Computed values

r2SCAN+rVV10 run on Cs2BrF (P4/nmm) finished: field gradient Vzz (Br) = -1.43 ×10²¹ V/m², field gradient's asymmetry (Br) = 0.00, quadrupole coupling size (Br) = 10.7 MHz, highest NQR line (Br) = 5.33 MHz, field gradient Vzz (F) = -0.22 ×10²¹ V/m², field gradient's asymmetry (F) = 0.00